RbK₂I₃ (space group #164) | PBEsol | lowest zone-centre optic mode frequency (negative when imaginary): 40.27 cm-1
Ba₂Zn₂Al (space group #12), (0 1 0) facet, 9.9 Å film | r2SCAN+SOC (remark: doubtful: it includes the strain energy of another functional's geometry) | surface energy σ: 0.54 J/m2
CuAlSSe (space group #9), (0 1 0) facet, 3.8 Å film | r²SCAN | CBM depth below vacuum: 3.08 eV
ordered Ta₀.₁₂₅Nb₀.₈₇₅ (space group #139), (1 0 0) facet, 11.6 Å film | PBEsol | electronic DOS in a window of about ±0.2 eV centered on the Fermi energy: 1.402 states/eV per atom
MnFeCo₃Ni₃ (space group #12) | HSE06 (remark: doubtful: it includes the strain energy of another functional's geometry) | ΔEf: -0.14 eV per atom
V2Ti2O7 (space group P-1), (010) surface, 5.0 Å film | PBEsol | surface energy σ: 0.85 J/m2
YNi₃AuB (space group #162), C_B defect, 1 in 6 | optB88-vdW (remark: doubtful: it includes the strain energy of another functional's geometry) | substitutional energy: 1.06 eV
CoPdNi₂ (space group #123), (1 1 0) facet, 9.1 Å film | PET-OMat-S (machine-learned potential) | surface energy σ: 1.99 J/m2
Ta₂Nb₂C₅ (space group #8) | PET-OMat-S (machine-learned potential) | polycrystalline transverse sound velocity: 4.113 km/s | θD^el: 589.6 K
Hf₅Ge₃ (space group #193), W_Ge defect, 1 in 12 | BEEF-vdW (remark: doubtful: it includes the strain energy of another functional's geometry) | substitutional energy: 2.53 eV
Hf2CoAl8 (space group P4/mmm), neutral Al vacancy (site 3 of 3), 33-atom cell, from the pure elements | LDA (remark: doubtful: it includes the strain energy of another functional's geometry) | defect formation energy: 2.12 eV
CuSnSb (space group #156), (112̄0) facet, 10.1 Å film | LDA | electron work function: 4.63 eV
Cs4Au4I3Br9 (space group Amm2) | r²SCAN | avg. NN distance (I): 2.737 Å
Sc2Mn2CSi2 (space group I4/mmm) | r²SCAN | unit-cell edge length a: 3.796 Å | unit-cell edge length c: 13.51 Å
Sr₂H₃B₅O₁₁ (space group #5), Bᵢ[0] defect, 42-atom cell | MS0 | calculated maximum gap around the Fermi energy: 3.430 eV | calculated gap between the highest occupied and lowest unoccupied levels: 2.167 eV
Cu₅Zn₆ (space group #71) | HSE12s | calculated E_gap: 0.00 eV
ordered Ge₀.₃₇₅Sn₀.₃₇₅Si₀.₂₅ (space group #8) | r²SCAN | average nearest-neighbor distance around Si (CN = 4): 2.479 Å | average nearest-neighbor distance around Sn (CN = 4): 2.632 Å
ordered PdTeSe₀.₅S₀.₅ (space group #4), (1 0 0) facet, 6.1 Å film | HSE06 (remark: doubtful: this k-mesh is coarse for a metal) | CBM depth below vacuum: 4.35 eV
ordered In₀.₂₅Ga₀.₇₅As₀.₂₅Sb₀.₇₅ (space group #160), Ga_In[0] defect, 32-atom cell | r2SCAN+D4 | electronic DOS in a window of about ±0.4 eV centered on the Fermi energy: 0.049 states/eV per atom
Mg₄Ta₃TiN₈ (space group #166), V_Mg[0] defect (site 2 of 2), 32-atom cell, from the pure elements | AM05 (remark: doubtful: it includes the strain energy of another functional's geometry) | defect formation energy: 2.26 eV
ordered Cd₀.₈Hg₀.₂S₀.₄Se₀.₆ (space group #8), V_Se[0] defect (next to 3 Cd and 1 Hg), 30-atom cell, from the pure elements | PET-OMat-S (machine-learned potential) | defect formation energy: 1.74 eV
TaMoB (space group #63), (0 0 1) facet, 6.3 Å film | r²SCAN | average nearest-neighbor distance: 2.202 Å | vertical distance between the film's topmost and bottommost nuclei: 4.628 Å | smallest interatomic separation: 1.787 Å
In₂SnS (space group #122), (1 1 0) facet, 4.4 Å film | PBEsol | surface energy σ: 0.31 J/m2
HgZn₂S₃ (space group #43) | PBEsol | conduction-band effective mass: 0.11 mₑ
RbInPo (space group #63), (0 0 1) facet, 8.3 Å film | LDA | calculated Eg^dir: 0.891 eV
YMn₂B₂ (space group #139) | r2SCAN+rVV10 | electronic DOS in a window of about ±0.4 eV centered on the Fermi energy: 0.452 states/eV per atom | spin polarization near EF: -17.54 % | highest spin magnetic moment among all atomic sites: 2.198 Bohr magnetons
FeIrPt6 (space group I4/mmm), (100) surface, 5.8 Å film | PBEsol | magnetic moment per atom: 0.48 μB/atom
AgInGeS₄ (space group #82), Se_S defect, 1 in 20 | HSE06 | unit-cell edge length a: 5.961 Å | unit-cell edge length c: 9.993 Å | mean dopant-site bond length (CN = 3): 2.535 Å | relative variation of the volume per atom: 0.649 %
La₃PAs₂ (space group #71), (0 1 0) facet, 12.1 Å film | HSE06 (remark: doubtful: this k-mesh is coarse for a metal) | CBM depth below vacuum: 3.75 eV
RbFeO6I (space group P312), (11-20) surface, 7.5 Å film | PBEsol | calculated E_gap: 0.37 eV
MgZn₂S₂Te (space group #44) | r2SCAN+D4 | hole effective mass (harmonic mean over directions): 0.587 mₑ
Y2VIr3 (space group R-3m), neutral Ir-on-V antisite, 24-atom cell | PBEsol | electronic DOS in a window of about ±0.4 eV centered on the Fermi energy: 0.669 states/eV per atom